[HSE06 hybrid DFT] N on O's site near the interface of amorphous Al2O3 on β-Ga2O3(-201), distance into β-Ga2O3 from interface 1: 3.3 Å (remark: one site in one model; includes a wider rearrangement of the stack; an unsure charge correction; this method missed its lab check): transition level above valence band of β-Ga2O3 (+5/+2) = 0.99 eV